Computed values

InAlO3 (Cm) was studied in SevenNet-0 (machine-learned potential), where its ΔH_f equals -2.19 eV per atom.
ordered Cd0.25Mg0.25Zn0.5Se0.5S0.5 (P3m1) (superlattice, 4/4 stacking) was studied in PBE+D3(BJ), where its hole effective mass (harmonic mean over directions) equals 0.426 m_e.
Within vdW-DF-cx, NbSe4W (P-6m2) is found to have a mean atomic volume of 20.8 Å3/atom.
Mg6O4SeS (P-3m1) (1 + 1 superlattice) was studied in SevenNet-l3i5 (machine-learned potential), where its ΔH_f equals -1.96 eV per atom.
Within PBE+D3(BJ), a free-standing 2D crystal of PtSSe is found to have a calculated bandgap energy of 1.53 eV.
ordered Sn0.5Ge0.5SSe (P3m1) (superlattice, 1/1 stacking) was studied in PBEsol+D3(BJ), where its elastic constant C44 equals 14.65 GPa and its VRH Poisson's ratio equals 0.289.
rock-salt AlAs was studied in PET-OMAD-S (machine-learned potential), where its ΔH_f equals -0.23 eV per atom. Experimentally, AlAs (F-43m) has a formation enthalpy of -27.8 kcal/mol (298 K).
MgO3Si (C2/m) was studied in PBEsol (remark: doubtful: it includes the strain energy of another functional's geometry), where its ΔH_f equals -2.65 eV per atom. Measurements on MgO3Si (I) find a formation enthalpy of -1548.9 kJ/mol (298.15 K, HF solution calorimetry).
Within r2SCAN, AsSbSnZn (P-4) (superlattice, 2/2 stacking) (remark: doubtful: the gap is so narrow that the bands may be crossed or inverted) is found to have a calculated bandgap energy of 0.06 eV.
Within MS2, CsCl-type LiMg is found to have a mean atomic volume of 19.9 Å3/atom.
Within PBEsol, ordered In0.25Ga0.25Al0.5As0.75Sb0.25 (P1) (superlattice, 1/1 stacking) is found to have a density of 4.758 g cm⁻³, a nearest-neighbor distance averaged over all atoms of 2.503 angstrom, a lattice constant a of 5.891 angstrom, a cell parameter along the b axis of 5.891 angstrom, a c-axis length of 7.189 angstrom and a mean bond length at the Ga site for 4-fold coordination of 2.518 angstrom.
LaLuO3 (P3m1) was studied in PBE (remark: doubtful), where its m_e* equals 1.30 m_e.